{"compound": "amorphous InGaZnO4", "system": "O atom (bonded to 1 In and 2 Ga at 1.86 to 2.33 Å), defect-free, quenched sample 8", "method": "DFT-r2SCAN", "remark": "such values missed their lab check; a learned potential made the glass", "¹⁷O QCC (C_Q) [MHz]": 6.22, "quadrupole asymmetry parameter η": 0.45}